When ordered Al0.5Ga0.5Sb in #156 is calculated with PBEsol, the single-crystal elastic constant C44 is 22.99 GPa, the polycrystalline Poisson's ratio ν (Hill average) is 0.266, the polycrystalline longitudinal sound velocity is 4.324 km s⁻¹, the S-wave velocity of the polycrystalline material is 2.440 km s⁻¹ and the θD^el is 263.5 K.
When VCoNiSi3 in R3m is calculated with PET-OMat-S (machine-learned potential), the single-crystal elastic constant C44 is 69.84 GPa.